Simulation summary

At the PET-MAD-S 1.6 (machine-learned potential) level, Sn3GeS8 [P1] shows an energy of formation of -0.35 eV/atom.

According to AM05, Na2Cu2SeTe [P-6m2, hexagonal] (remark: doubtful: it includes the strain energy of another functional's geometry) has an energy of formation of -0.46 eV/atom.

According to BEEF-vdW, In2SnGeTe6 [P31m] has an energy of formation of -0.19 eV/atom.

According to GGA-PBEsol, PbCd4Te5 [Imm2, orthorhombic] has an energy of formation of -0.31 eV/atom.

According to r2SCAN+rVV10, RuCoNiAl3 [P4mm] has an energy of formation of -0.66 eV/atom.

At the DFT-LDA level, ZnPb4S2Te3 [R3m, rhombohedral] shows an energy of formation of -0.25 eV/atom.

At the GGA-PBEsol level, SrCaS2 [R-3m, rhombohedral] shows an energy of formation of -2.19 eV/atom.

According to GGA-PBEsol, BiGaO3 [Pmc21, orthorhombic] has an energy of formation of -1.58 eV/atom.

According to HSE, Ba2ZrSnO6 [Fm-3m, cubic] has an energy of formation of -2.86 eV/atom.

At the PET-MAD-S 1.6 (machine-learned potential) level, Ge3Si7 [Imm2, orthorhombic] shows an energy of formation of 0.00 eV/atom.

At the PET-OMat-S+D3(BJ) (machine-learned potential) level, ZrPt3S8 [P-3m1, trigonal] shows an energy of formation of -0.69 eV/atom.

According to PET-OMat-S (machine-learned potential), CsNaPdH2 [R3m, rhombohedral] has an energy of formation of -0.17 eV/atom.

According to GGA-PBEsol, LaTi2Si2N [I4/mmm, tetragonal] has an energy of formation of -0.69 eV/atom.

According to PET-OMat-S (machine-learned potential), Ge6SSe4Te [P3m1, trigonal] has an energy of formation of -0.20 eV/atom.

At the r2SCAN+D3(BJ)-ATM level, SnPt3Se8 [C2/m, monoclinic] shows an energy of formation of -0.46 eV/atom.

At the HSE level, Sr2Ir [Fm-3m, cubic] (remark: doubtful: it includes the strain energy of another functional's geometry) shows an energy of formation of -0.04 eV/atom.

At the DFT-LDA level, CuInGa4S8 [P-42m] (remark: doubtful: it includes the strain energy of another functional's geometry) shows an energy of formation of -0.70 eV/atom.

According to AM05, TiMoNi [Fmmm, orthorhombic] (remark: doubtful: it includes the strain energy of another functional's geometry) has an energy of formation of -0.18 eV/atom.

At the AM05 level, In2GaBAs4 [Pmm2] shows an energy of formation of -0.05 eV/atom.

According to BEEF-vdW, SrLaAgSe3 [Cmcm, orthorhombic] has an energy of formation of -1.59 eV/atom.

At the HSE level, InSnBi [F-43m, cubic] shows an energy of formation of 0.14 eV/atom.

At the HSE level, MgZn3S2Te2 [R3m] shows an energy of formation of -0.78 eV/atom.

According to PBEsol+D3(BJ), B3N2P [I-4m2, tetragonal] (remark: doubtful: it includes the strain energy of another functional's geometry) has an energy of formation of -0.64 eV/atom.

At the DFT-LDA level, ZnLi3 [Pm-3m] shows an energy of formation of -0.08 eV/atom.